Calculated properties

formula  symmetry  method  result  measured
PtY$_5$  C2/m, No. 12  r2SCAN  states at Fermi level with spin-orbit coupling 0.74 per eV per atom; cohesive energy with spin-orbit coupling 4.66 eV/atom  -
Sr2EuNbO6  P21/c  r2SCAN  mean Bader charge (Sr) 1.62 e; mean Bader charge (Eu) 2.05 e; mean Bader charge (Nb) 2.86 e; mean Bader charge (O) -1.36 e  -
Sc3FePd2  P4/mmm  r2SCAN  net magnetic moment 0.20 μB/atom  -
ZnCu$_4$Y$_2$Si$_3$  P$\bar{4}$m2, No. 115  r2SCAN  nearest neighbours (Cu–Si) 2.30 Å; nearest neighbours (Cu–Zn) 2.41 Å; nearest neighbours (Y–Si) 3.03 Å  -
Zr$_6$C$_2$NS$_3$  C2/m, No. 12  r2SCAN  mean interband ε2 from 800 to 2500 nm 20  -
AuCo$_6$P$_4$  P$\bar{6}$m2, No. 187  r2SCAN  states at Fermi level with spin-orbit coupling 0.27 per eV per atom  -
Rb2PbCe2S6  C2/m  HSE06  calculated least direct gap 1.90 eV; calculated band gap with spin-orbit coupling 1.74 eV; calculated least direct gap with spin-orbit coupling 1.76 eV  -
strontium germanate  P2$_1$/c, No. 14  r2SCAN  formation energy -2.43 eV/atom  -
hcp Ar  P63/mmc  r2SCAN  r2SCAN gap without the coupling 9.64 eV  Ar (solid): band gap = 14.2 eV (between occupied and unoccupied single-particle bands)
PtVTi$_2$  P4$_2$/mmc, No. 131  r2SCAN  field gradient Vzz (Ti) 4.57 ×10²¹ V/m²; field gradient's asymmetry (Ti) 0.27; quadrupole coupling size (Ti) 27.3 MHz; highest NQR line (Ti) 5.81 MHz; field gradient Vzz (V) 0.76 ×10²¹ V/m²; field gradient's asymmetry (V) 0.00  -
LiFe(SO4)2  P21  r2SCAN+U  net magnetic moment 0.00 μB/atom  -
Zn$_{11}$HfMg  C2/m, No. 12  r2SCAN  electrons per atom (filled shells, Hf 5d) 4.0; band centre from the Fermi level (filled shells, Hf 5d) -2.02 eV; electrons per atom (filled shells, Zn 3d) 10; band centre from the Fermi level (filled shells, Zn 3d) -7.95 eV  -
Na2CeBr6  R-3  r2SCAN+rVV10  gap slope with pressure -61.4 meV/GPa; calculated gap slope with log volume 0.79 eV; calculated least direct gap slope with log volume 0.78 eV; hydrostatic bulk modulus 12.8 GPa  -
iron cobaltite  Imma, No. 74  r2SCAN+U  bulk modulus 186 GPa  -
C$_{26}$H$_{18}$F$_8$N$_4$O$_8$  P$\bar{1}$, No. 2  r2SCAN+rVV10  volume 9.3 Å³/atom  -
CePd5Al2  I4/mmm  r2SCAN  electrons per atom (filled shells, Ce 5d) 2.2; band centre from the Fermi level (filled shells, Ce 5d) -3.04 eV; electrons per atom (filled shells, Ce 4f) 1.1; band centre from the Fermi level (filled shells, Ce 4f) -0.63 eV; electrons per atom (filled shells, Pd 4d) 9.3; band centre from the Fermi level (filled shells, Pd 4d) -3.51 eV  -
Rh$_2$Hf$_2$La  I4/mmm, No. 139  r2SCAN  quadrupole coupling size (Hf) 1872 MHz; highest NQR line (Hf) 401 MHz; field gradient Vzz (Rh) -8.24 ×10²¹ V/m²; field gradient's asymmetry (Rh) 0.00  -
CaCo$_4$Te$_4$O$_{12}$Cl$_2$  C2/c, No. 15  HSE06  calculated least direct gap 4.08 eV; calculated band gap with spin-orbit coupling 3.95 eV  -
Rh$_6$NbMg$_5$  Cmmm, No. 65  r2SCAN  reflectance (450 nm) 54 %; reflectance (550 nm) 55 %; reflectance (633 nm) 55 %; reflectance (650 nm) 55 %  -
Ba$_2$AsF$_7$  C2/c, No. 15  r2SCAN shifted to the HSE06 gap  refractive index at 589 nm (along b) 1.56; refractive index at 589 nm (at 53° from c) 1.61; refractive index at 589 nm (at 13° from a) 1.62  -
C20H16CoN6O10  P-1  r2SCAN+rVV10  Curie Weiss temperature -0.37 K  -
lithium hydrogen sulfate  P2$_1$/c, No. 14  r2SCAN+SOC  valence spin splitting 0.00 meV; valence spin splitting coefficient α 0.00 eV Å; conduction spin splitting 0.00 meV; conduction spin splitting coefficient α 0.00 eV Å  -
In$_2$PdBa$_8$  C2/m, No. 12  r2SCAN  electrons per atom (filled shells, In 5p) 3.6; band centre from the Fermi level (filled shells, In 5p) -0.76 eV  -
NiGeTe  P2$_1$/c, No. 14  r2SCAN  nearest neighbours (Ni–Ge) 2.39 Å; nearest neighbours (Ni–Te) 2.54 Å  -